Computed values

In-site Ge (GeIn) in InSb [P3m1] (1 in every 18 substituted) was studied in PBE (remark: doubtful: the run may have ended in a false, metastable or unconverged electronic or spin state), where its total spin magnetic moment of the cell equals 0.063 μ_B and its largest atomic spin magnetic moment equals 0.006 μ_B.
A neutral Ga vacancy (VGa) (next to 1 Ga and 3 Se) in Ga3InSe3S [P3m1] (supercell of 32 atoms) was studied in r²SCAN+D3(BJ) (remark: doubtful), where its total spin magnetic moment of the cell equals 0.333 μ_B and its largest atomic spin magnetic moment equals 0.048 μ_B.